Computed values

HfCu2 in P6/mmm, #191, +1.5% biaxial strain in the (0001) plane | PET-OMat-S (machine-learned potential) | energy difference ΔE with respect to the unstrained lattice: 2.883 meV/atom | mean in-plane stress σ_∥ (positive = tensile): 2.090 GPa
NbRuMo4 in Cmmm, #65 | SevenNet-l3i5 (machine-learned potential) | G_VRH: 50.00 GPa | E_Hill: 139.3 GPa | Poisson's ratio ν_H in the Hill approximation: 0.393 | polycrystalline longitudinal sound velocity: 5.331 km s⁻¹ | polycrystalline transverse sound velocity: 2.236 km s⁻¹ | θ_D from elastic constants: 298.9 K
In4PAs2Sb in I-42m | DFT (PBEsol) | lowest Γ-point phonon frequency excluding acoustic modes (imaginary reported as negative): 46.66 cm⁻¹ | orientation-averaged phonon thermal conductivity at 300 K: 13.03 W/(m·K) | κ_ph(300 K) perpendicular to the c axis: 13.17 W/(m·K) | lattice contribution to the c-axis thermal conductivity at 300 K: 12.77 W/(m·K) | isotopically pure lattice thermal conductivity κ_pure at 300 K, averaged over x, y and z: 13.07 W/(m·K)
β-HfMo2O8 in C2/c, #15, +2% biaxial strain in the (001) plane | r2SCAN+SOC | calculated minimum direct energy gap: 3.367 eV
LiAlSnPbO6 in R3, #146 | SevenNet-l3i5 (machine-learned potential) | cell volume per atom: 12 Å3/atom
Hf2O in P-3m1 | revTPSS | electronic density of states near the Fermi level (within about 0.2 eV): 0.240 states/eV per atom | ⟨v_F⟩: 6.574 10⁵ m/s
Rb3Cr3Se2S4 in P1, #1 | MACE-MPA-0 (machine-learned potential) | cell volume per atom: 23 Å3/atom
Zn4SeS3 in P-43m | DFT (r2SCAN) | ΔH_f: -0.9 eV per atom